DFT results

At the r²SCAN+rVV10 level, one Xe atom in amorphous GeS2 (at one cell's lowest site, centred 3.81 Å from the nearest atom of the undisturbed glass, closest contact Xe to S 3.88 Å, at rest) (remark: a learned potential made the glass) shows a Bader topological charge of Xe of 0.01 e, a greatest distance moved by any atom of the glass of 0.10 angstrom and a host strain energy of 0.01 eV.